DFT results

Calculations on H_i near the a-La₂O₃/a-HfO₂ interface (0.7 Å inside a-La₂O₃ from interface 1, coordinated by 1 O (q = +1) or by 1 Hf and 2 La (q = -1)) with HSE06 (remark: one site in one model) yield a net spin polarization N↑ − N↓ in charge state 0 of 1 μB, a d(H–Hf), shortest bond of the H atom, q = 0 of 2.190 angstrom, an IAO atomic charge of H for the defect in charge state 0 of -0.04 e and a highest Hirshfeld atomic spin density, on O, q = 0 of 0.42 μB. With HSE06, we obtain for a Ge dangling bond (backed by three Ge) with added H near the interface of GeO2 on Ge(110) (0.9 Å into the Ge from interface 1) (remark: one site in one model) a net spin polarization N↑ − N↓ in charge state 0 of 0.00 μB. Calculations on an N vacancy with added 2 F near the interface of Si2N2O on Si(001) (0.2 Å into the Si from interface 1) with HSE06 (remark: one site in one model) yield a net spin polarization N↑ − N↓ in charge state -1 of 0.00 μB. With HSE06, we obtain for an O vacancy with added N near the interface of nitrided SiO2 on the polar faces of 4H-SiC (0.9 Å into the amorphous SiO₂ from interface 1, the Si face, (0001), of 4H-SiC against nitrided SiO₂) (remark: one site in one model; its rebonding leaves an atom further out short of a bond) a net spin polarization N↑ − N↓ in charge state +1 of 0.00 μB, a d(N–C), shortest bond of the N atom, q = +1 of 1.572 angstrom and an IAO atomic charge of N for the defect in charge state +1 of -0.81 e. Calculations on an O vacancy with added S near the interface of amorphous Al2O3 on β-Ga2O3(-201) (1.1 Å into the β-Ga2O3 from interface 1) with HSE06 (remark: one site in one model) yield a net spin polarization N↑ − N↓ in charge state +2 of 0.00 μB, a d(S–O), shortest bond of the S atom, q = +2 of 1.660 angstrom and an IAO atomic charge of S for the defect in charge state +2 of 0.49 e. With RPBE-D3(0) on r2SCAN+rVV10 geometries, we obtain for an individual B atom on a defect-free, free-standing trigonal prismatic (1H) WS₂ monolayer (at its landing site) (remark: bonds of the sheet break open) a magnetic moment from the integrated net spin density of 1 μB. Calculations on a Si dangling bond (backed by two O and one Si) with added Br near the interface of SiO2 on Si(110) (1.4 Å deep in a-SiO₂, measured from interface 1) with HSE06 (remark: one site in one model) yield a net spin polarization N↑ − N↓ in charge state 0 of 0.00 μB, a d(Br–Si), shortest bond of the Br atom, q = 0 of 2.197 angstrom and an IAO atomic charge of Br for the defect in charge state 0 of -0.21 e. Calculations on a Se vacancy with added NH near the interface of amorphous HfO2 on monolayer WSe2 (defect depth 1.6 Å from interface 1, host monolayer WSe₂) with HSE06+D3(BJ) (remark: one site in one model; the passivant doesn't stay bonded at the defect) yield a net spin polarization N↑ − N↓ in charge state +1 of 1 μB and a highest Hirshfeld atomic spin density, on N, q = +1 of 0.23 μB. With HSE06, we obtain for a Si monovacancy in the vicinity of the Si₀.₇₅Ge₀.₂₅(110)/SiO₂ interface with Si₀.₇₅Ge₀.₂₅ biaxially strained to the Si lattice parameter (at a depth of 2.9 Å in the Si₀.₇₅Ge₀.₂₅ from interface 1, with 2 Ge + 2 Si as nearest neighbors) (remark: one site in one model; the carrier is trapped on other atoms nearby) a net spin polarization N↑ − N↓ in charge state -1 of 1 μB, a shortest Si-Ge distance across the vacancy in charge state -1 of 2.66 angstrom and a highest Hirshfeld atomic spin density, on Si, q = -1 of 0.41 μB. With HSE06, we obtain for In_Si near the interface of an a-SiO₂ layer on a-InGaZnO₄ (model #2) (at a depth of 0.3 Å in amorphous SiO₂ from interface 1, 4-fold coordinated by O) (remark: one site in one model) a net spin polarization N↑ − N↓ in charge state 0 of 1 μB, a d(In–O), shortest bond of the In atom, q = 0 of 2.029 angstrom, an IAO atomic charge of In for the defect in charge state 0 of 1.24 e and a highest Hirshfeld atomic spin density, on O, q = 0 of 0.74 μB. With HSE06, we obtain for missing O atom near the interface of an Al₂O₃ film on In₀.₅Ga₀.₅As(110) (2.5 Å into the amorphous Al2O3 from interface 2, the lower (110) face of In0.5Ga0.5As against Al2O3, at a site bonded to 3 Al) (remark: one site in one model) a net spin polarization N↑ − N↓ in charge state +2 of 0.00 μB and a R_min(Al-Al) across the vacancy (charge +2) of 4.42 angstrom. With HSE06, we obtain for an N dangling bond (backed by three Ga) near the interface of Si3N4 on GaN(1-100) (1.1 Å into the GaN from interface 2) (remark: one site in one model) a net spin polarization N↑ − N↓ in charge state -1 of 0.00 μB, a d(N–Ga), shortest bond of the N atom, q = -1 of 1.828 angstrom and an IAO atomic charge of N for the defect in charge state -1 of -0.94 e. With HSE06, we obtain for (V_O + H) near the interface of amorphous SiO₂ with overlying monoclinic HfO₂(001) (2.0 Å deep in a-SiO₂, measured from interface 1) (remark: one site in one model) a net spin polarization N↑ − N↓ in charge state 0 of 1 μB, a d(H–Si), shortest bond of the H atom, q = 0 of 1.446 angstrom, an IAO atomic charge of H for the defect in charge state 0 of -0.20 e and a highest Hirshfeld atomic spin density, on Si, q = 0 of 0.67 μB. Calculations on an O vacancy with 2 N in place of 2 O beside it near the interface of Al2O3 on Si(001) (interface 1 (upper Si(001) against Al₂O₃) + 0.2 Å into a-Al₂O₃) with HSE06 (remark: one site in one model; its rebonding leaves an atom further out short of a bond) yield a net spin polarization N↑ − N↓ in charge state +1 of 1 μB and a highest Hirshfeld atomic spin density, on Si, q = +1 of 0.50 μB. With HSE06, we obtain for Nb-for-Te substitution in a freestanding 2H-phase MoTe₂ monolayer (remark: such sites, shapes and spins missed their lab check) a total spin moment, charge state -1 of 0.0 μB, a nearest-neighbor Nb–Mo distance in charge state -1 of 2.49 angstrom, a Bader charge of Nb for the defect in charge state -1 of 0.85 e, a total spin moment, charge state -2 of 1 μB, a nearest-neighbor Nb–Mo distance in charge state -2 of 2.51 angstrom and a Bader charge of Nb for the defect in charge state -2 of 0.83 e. Calculations on interstitial H near the interface of amorphous SiO2 on β-Ga2O3(-201) (1.5 Å into the amorphous SiO2 from interface 2, bonded to 1 O at charge +1, bonded to 1 Ga at charge -1) with HSE06 (remark: one site in one model) yield a net spin polarization N↑ − N↓ in charge state -1 of 0.00 μB, a d(H–Ga), shortest bond of the H atom, q = -1 of 1.536 angstrom and an IAO atomic charge of H for the defect in charge state -1 of -0.12 e.